PBE gives Ti₂MoVSi₄ [Pmm2] a lattice constant a of 2.938 Å, a lattice constant b of 8.025 Å, a lattice constant c of 4.925 Å, a density of 5.076 g/cm³, a mean distance to the nearest neighbour of 2.579 Å and a shortest distance from Ti to its first shell of neighbours of 2.649 Å. r2SCAN predicts that HfZr₄N₅ [Immm] has a lattice constant a of 3.231 Å, a lattice constant b of 4.573 Å, a lattice constant c of 16.18 Å, a density of 8.521 g/cm³ and a mean distance to the nearest neighbour of 2.272 Å.